Calculated properties

crystal; symmetry; system; functional; remark; result
third transition state in the aqueous cleavage of the Zn-O bond of Zn(OH)(H2O)2-OSn(OH)3 (a cluster model of an oxide of In, Ga, Zn or Sn, such as IGZO or ITO) by H2O2 (keeping its O-O bond); -; "3 further explicit waters, etchant at 1 mol/L, a path on which the metal first binds the new group; at this point: Zn-O breaks"; B3LYP-D4/C-PCM; -; "Zn-O bond distance (bond to the leaving group) 2.739 Å; imaginary-mode frequency νi (magnitude) 59 cm⁻¹"
second transition state in the aqueous cleavage of the Ge-Ge bond of GeH2(OH)-GeH3 (a cluster model of germanium) by water (helped by NH3); -; "3 further explicit waters, etchant at 1 mol/L, associative path; at this point: Ge-Ge breaks"; ωB97M-V/SMD//B3LYP-D4; -; "Ge-Ge Wiberg bond order (bond to the leaving group) 0.24; IAO charge on the central Ge atom 1.09 e; IAO atomic charge on the departing Ge atom -0.34 e"
low quartz (SiO2); -; gallium–gallium defect pair (GaSi–GaSi), ground-state structure at each charge state q; DD-r2SCAN; not checked against measurements; "relaxation volume in charge state -1 with the Fermi level at the valence band maximum 19.4 Å3; relaxation volume in charge state -1 with the Fermi level at the conduction band minimum -1.3 Å3"
parallel bilayer of CdI2-type ZnCl2 on GaS in AbbA CaB stacking; -; site order bottom to top, uppercase = anion, coherently strained layers; HSE06 on r2SCAN+rVV10 geometries; not checked against measurements; "vacuum-aligned VBM (upper-side vacuum as zero, at 0.27 of the Γ-to-K path) -6.739 eV; fraction of the VBM probability density in layer 1 from the bottom 97 %; fraction of the VBM probability density in layer 2 from the bottom 3 %; E_CBM(M) − E_vac (top side) -3.480 eV; CBM weight on layer 1 from the bottom 98 %; CBM weight on layer 2 from the bottom 2 %"
wurtzite GaN; -; calcium atom occupying a gallium lattice site (CaGa), charge +1, spin 1, about Cs symmetry, nucleus: Ga with 4 N at 1.93 to 1.95 Å, 4.68 Å from the atom with the most spin, mean of 2 alike; r2SCAN on HSE06 geometries; "the isotropic part lacks core polarization; in a test radical the isotropic part was over 25% off the all-electron value"; "isotropic hf interaction constant a of ⁶⁹Ga -9.72 MHz; Ga-69 dipolar hyperfine constant A_dip (A∥ = A_iso + 2A_dip) 1.50 MHz"
gaseous Si(iBu)Cl2; -; name: dichloro(isobutyl)silicon; G0W0@ωB97X-D3(BJ)//ωB97X-D3(BJ); not checked against measurements; "IE of occupied level 13, numbered from the top with degenerate levels merged 14.3 eV; IE of occupied level 14, numbered from the top with degenerate levels merged 15.0 eV; IE of occupied level 15, numbered from the top with degenerate levels merged 15.5 eV; IE of occupied level 16, numbered from the top with degenerate levels merged 16.1 eV; IE of occupied level 17, numbered from the top with degenerate levels merged 16.8 eV; IE of occupied level 18, numbered from the top with degenerate levels merged 17.1 eV"
an O vacancy near the interface of amorphous Al2O3 on ZnO(11-20); -; 0.5 Å into the amorphous Al2O3 from interface 1, at a site bonded to 2 Al + 1 Zn, Fermi level at the VBM of ZnO, against O2 molecules; DFT-HSE06; "one site in one model; a lower structure may be missing; not checked against measurements"; formation energy of the +2 charge state -1.21 eV
cubic Y2O3; Ia-3; interstitial O next to interstitial O, charge -1, spin 1/2, about C1 symmetry, nucleus: Y with 7 O at 2.23 to 2.37 Å, 2.26 Å from the atom with the most spin; PBEsol on HSE06 geometries; this charge is never the stable one; net spin within the atom's Voronoi cell -0.005 electrons
NbAl3; I4/mmm; bound Cl–vacancy pair, with the vacancy on the Nb site,, Cl at a site neighboring 8 Al; DFT-r2SCAN; rough, from a coarse k-mesh; defect relaxation volume 9.3 Å3
isolated Mo adatom on 2 ML of pseudomorphic Mo on Ru(0001); -; -; transition-state theory on PBEsol; "not checked against measurements; the adatom is partly embedded, or the surface buckles under it; probably depends on the cell's size; the added element's arrangement is assumed; the prefactor is assumed, and may be tenfold off"; "single-path hopping rate in the most favorable direction at 25 °C 7e+06 s⁻¹; single-path hopping rate in the most favorable direction at 100 °C 1.4e+08 s⁻¹; single-path hopping rate in the most favorable direction at 250 °C 4.4e+09 s⁻¹; single-path hopping rate in the most favorable direction at 400 °C 3.2e+10 s⁻¹"
Al at the coincidence interface of Rh(111) with two sheets of graphene; -; one solute atom per 0.81 nm², matched at 13:16 surface cells, rotated by 13.9°, graphene strained by -1.6% and -1.6%; r2SCAN+rVV10; "not checked against measurements; an idealized interface, with no sites tried inside the graphene; the host has moments that may be an artifact"; free-surface segregation energy from a substitutional site in bulk Rh (negative if bound) (solute on the graphene fracture surface) 4.72 eV
Mn at a Si site of the [001] Σ5 (210) symmetric tilt grain boundary in C1 (CaF2-type) NiSi2; -; 1 solute atom per 1.30 nm²; RPBE; not checked against measurements; impurity segregation energy at the most favourable site with respect to a substitutional lattice site in bulk NiSi2 (negative = exothermic) -0.09 eV
Pt_5/m-HfO2(-111) with 2.3 terminal OH/nm² and 2.3 bridging OH/nm²; -; most stable configuration found, no reaction with the surface; r2SCAN+rVV10; this method missed its lab check; "binding energy per atom relative to isolated adatoms (positive = bound) 0.45 eV; detachment energy of one atom to an isolated adatom 0.56 eV; formation energy per metal atom (reference: bulk metal) 1.78 eV; average binding energy per atom of the supported cluster, free-atom reference (positive = bound) 4.33 eV"
(110) face of bare tungsten; -; ordered monolayer of the carboxylic acid C8H8O2 (R-COOH → RCOO* + ½ H2, R = benzyl); BEEF-vdW on rev-vdW-DF2 geometries; "not checked against measurements; a small difference, which magnifies errors"; grafting energy per additional molecule between grafting densities of 3.54 and 4.04 nm⁻² (negative = favourable) -0.7 eV
reaction Rh(C2H4)2(acac)* → Rh(CH3C(O)CHC(CH2)O)(C2H4)2* + H* on Rh(111) precovered with 7.6 CO per nm²; -; 1.57 nm² cell, acac: acetylacetonate; harmonic transition-state theory on RPBE//rev-vdW-DF2; "any barrier to entering the layer is left out; may be too fast, as any rise to the separated fragments isn't counted"; decadic logarithm of the reactive sticking coefficient at 300 °C in the absence of blocking by the layer -35.9
TS of Cd–Se bond cleavage by OH⁻ in water, for the Cd(OH)(H2O)2–SeH cluster model of CdSe; -; "3 further explicit waters, etchant at 1 mol/L, hydrolysis; at this point: Cd-Se breaks"; ωB97M-V/SMD//B3LYP-D4; -; "IAO charge on the central Cd atom 1.53 e; IAO atomic charge on the departing Se atom -0.89 e"
Si0.5Ge0.5(100)-(2×1), with one H on each dimer atom; -; etch step (*GeH)(*Si)2Si(OH) + H2O(g) → (*Si)2Si(OH)2 + *GeH2 (H2O breaking the Si-Ge dimer bond), at the Si that starts bonded to O at 1.66, Si at 2.35, Si at 2.36 and Ge at 2.47 Å, whose 2.47 Å bond breaks, 1.22 nm² cell; RPBE//r2SCAN+rVV10; "not checked against measurements; one random arrangement of the alloy"; E_ads = E(surface + reactant) − E(surface) − E(reactant) -0.14 eV
Be; P63/mmc; in tension along [10-10], other stresses relaxed; DFT-r2SCAN; -; "σ_true (tension, ε = 1%) 3.14 GPa; σ_true (tension, ε = 2.5%) 7.57 GPa; σ_true (tension, ε = 5%) 14.3 GPa; σ_true (tension, ε = 7.5%) 20.1 GPa; σ_true (tension, ε = 10%) 25.1 GPa; σ_true (tension, ε = 12.5%) 28.9 GPa"
(111) face of bare aluminum; -; ordered monolayer of the amine C10H6F17N (R-NH2 → RNH2*, R = 1H,1H,2H,2H-perfluorodecyl), areal density 2.9 nm⁻², 1-molecule supercell; r2SCAN+rVV10 on rev-vdW-DF2 geometries; "not checked against measurements; a thicker slab binds a little more weakly"; reaction energy per molecule relative to the uncoated surface and gas-phase molecules (negative = favorable) -1.54 eV
F in fcc Cu at the Σ = 11 symmetric tilt boundary, GB plane (332), rotation axis [1-10]; -; 1 solute atom per 1.20 nm²; DFT-r2SCAN; not checked against measurements; segregation energy to the free surface, referenced to a substitutional solute in bulk Cu, without solute migration to another surface site after cleavage (negative favours segregation) -1.73 eV
Si2CN4; Aea2; Cu on Si's site; DD-RSH-CAM; "less sure for a partly filled d or f shell; this method missed its lab check"; "charge-state transition level (2+/+) referenced to the VBM 1.68 eV; charge-state transition level (2+/+) under the CBM 5.78 eV; charge-state transition level (+/-) referenced to the VBM 2.04 eV; charge-state transition level (+/-) under the CBM 5.42 eV; charge-state transition level (-/2-) referenced to the VBM 2.71 eV; charge-state transition level (-/2-) under the CBM 4.75 eV"
amorphous 2:3:1 indium-gallium-zinc oxide; -; "O atom (bonded to 2 In and 1 Ga; to 3 In and 1 Ga without the defect; 3.43 Å from the defect) at interstitial H (charge -1; as a hydroxyl; nearest metals In at 2.6 Å, Ga at 2.6 Å, In at 2.7 Å, Ga at 2.8 Å and In at 2.8 Å)"; DFT-r2SCAN; "such values missed their lab check; a learned potential made the glass; metals trap two of the electrons, and in HSE06 such forms are almost never as stable as charge +1; includes a lasting rearrangement of the glass"; "¹⁷O QCC (C_Q) 5.21 MHz; EFG asymmetry parameter η 0.55"
COH adsorbed on RuAl(110) exposing both Al and Ru atoms; -; -; rev-vdW-DF2; this method missed its lab check; formation energy relative to CH4(g), H2O(g) and H2(g) 0.91 eV
hydroxylated α-Al2O3(0001) slab carrying 15.3 bridging OH groups per square nanometer of surface; -; "Cl atom (bonded to W; accepting 2 H bonds from O; one of 3 alike) of intact adsorbed WOCl4, adsorbate coverage of 0.73 per nm²"; r2SCAN on r2SCAN+rVV10 geometries; "a bond of the surface opens; less sure, as electrons probably drifted into a level that the hole pulls down"; "Cl Bader charge (core-hole state, incl. hole charge) 0.08 e; gain in QTAIM electron population of the adsorbate due to the core hole (exaggerates the charge transfer) 0.19"
BAs; F-43m; APB on (112), cell with two inequivalent boundaries, repeated every 30 Å; DFT-r2SCAN; not checked against measurements; theoretical bandgap of the fault-free crystal 1.375 eV
amorphous In-Ga-Zn oxide (In:Ga:Zn = 1:3:6); -; "Zn atom (bonded to 4 O; 3.07 Å from the defect) at an O vacancy holding one H (charge -1; as H on metal; the missing O was bonded to 4 Zn; nearest metals Zn at 1.6 Å, Zn at 1.8 Å, Zn at 1.8 Å, Zn at 2.3 Å and Zn at 3.1 Å)"; DFT-r2SCAN; "such values missed their lab check; a learned potential made the glass; metals trap two of the electrons, and in HSE06 such forms are almost never as stable as charge +1"; "zinc-67 quadrupolar coupling C_Q 18.0 MHz; EFG asymmetry parameter η 0.30"
•Si≡C_3 centre near the polar-face 4H-SiC/SiO2 interface; -; 0.8 Å into the 4H-SiC from interface 1, the Si face, (0001), of 4H-SiC against SiO2, total charge 0, reaction: Si-H + H′2 → Si-H′ + HH′; r2SCAN+rVV10; "one path at one site in one model; an end point may not be fully relaxed; the same calculation in HSE06 missed its lab check"; relative energy of the transition structure (zero: neutral passivated defect alone + gaseous H2) 2.64 eV
PdSi; Pnma; freestanding nanowire (growth direction [001], diameter 0.43 nm), 6-atom Pd3Si3 repeat unit; PBEsol on rescaled r2SCAN geometries; "this method missed its lab check on elements' work functions; partly reconstructed from the ideal cut; counted from a Fermi level inside its gap"; workfunction ϕ 4.41 eV
reaction Pt(CH3)3(Cp)* → Pt(CH3)3* + (Cp)* on Si-terminated PtSi(011) (axes b < a < c) precovered with 2.5 H per nm²; -; in-plane cell area 1.58 nm²; harmonic transition-state theory on optB88-vdW//rev-vdW-DF2; "the same calculation in rev-vdW-DF2 missed its lab check on clean surfaces' barriers; the path may rise further; any barrier to entering the layer is left out; only an estimate, as no saddle converged; may be too fast, as any rise to the separated fragments isn't counted"; decadic logarithm of the reactive sticking coefficient at 300 °C in the absence of blocking by the layer -0.3
B4 ZnO; -; silicon–nitrogen defect pair (SiZn–NO), charge +1, Cs symmetry, local vibrational mode: the 3rd highest of 10, mainly a stretch of O-Si; PBEsol at r2SCAN's lattice; its lab check passed, but had no case like this; wave number within the harmonic approximation 741 cm⁻¹
S diffusion along the coincidence interface of Cu(111) with Ta-terminated WC-type TaN(0001); -; periodic interface cell with 4:3 surface cells, 30° between the lattices, TaN strain -0.6% × -0.6%; RPBE; "the same calculation in r2SCAN missed its lab check; an idealized interface; may depend on the cell's width"; "diffusion activation energy along [-101], including any defect formation 0.66 eV; diffusion activation energy along [1-21], including any defect formation 0.66 eV; activation energy in the easiest direction minus the bulk value -0.62 eV; segregation-corrected activation energy difference, Qgb + E_seg − Q_bulk (easiest direction) -1.71 eV"
amorphous 2:1:2 indium-gallium-zinc oxide; -; "metal with a share of the trapped electrons at an O vacancy holding one H (charge -1; with two electrons trapped on metals)"; HSE06 ΔSCF on r2SCAN geometries; "not checked against measurements; a learned potential made the glass; without the cell's charged background, about 0.2 eV higher per unit of positive charge; most sites may ionize in a larger cell; some sites aren't minima in HSE06; some sites include a lasting rearrangement of the glass; most sites are probably less stable than at charge +1"; "In 3d core-level shift (CLS) averaged over the 6 sites with 3 O as bonded neighbours and referenced to the mean In binding energy in the defect-free film -0.41 eV; In 3d core-level shift (CLS) averaged over the 13 sites with 4 O as bonded neighbours and referenced to the mean In binding energy in the defect-free film -0.31 eV; ΔEB(In 3d) averaged over the 3 sites with a first coordination shell of 4 O and 1 H, measured from the mean In value in the film without defects -0.16 eV; In 3d core-level shift (CLS) averaged over the 5 sites with 5 O as bonded neighbours and referenced to the mean In binding energy in the defect-free film -0.54 eV"